At the r2SCAN level, monoclinic La8CuAl2 [C2/m, No. 12] shows a formation energy of -0.20 eV per atom. At the r2SCAN+rVV10 shifted to the HSE06 gap level, monoclinic LuBiCl6 [C2, No. 5] shows a n(589 nm, E ⊥ ab) of 1.93, a refractive index na at 589 nm of 1.99 and a refractive index along the b axis at 589 nm of 2.00. At the r2SCAN level, rhombohedral Pr2Fe17C3 [R-3m, No. 166] shows a plasma energy of 2.12 eV, a Fermi-surface rms average of vF of 2.23 ×10⁵ m/s, an electrical resistivity times electron MFP of 26.7 ×10⁻¹⁶ Ω m², a minimum plasma energy ħω_p of 2.00 eV, a ħω_p (max) of 2.33 eV and a resistivity scaling figure of merit ρλ for the best axis of 23.1 ×10⁻¹⁶ Ω m². At the r2SCAN shifted to the HSE06 gap level, orthorhombic Li4Br3Cl [Pmn2_1, No. 31] shows a refractive index in the long-wavelength limit of 1.64, an electronic dielectric constant of 2.70, an index of refraction at 589 nm of 1.67, a birefringence in the long-wavelength limit of 0.006, a double refraction for 589 nm light of 0.006 and an Abbe number (νd) of 42.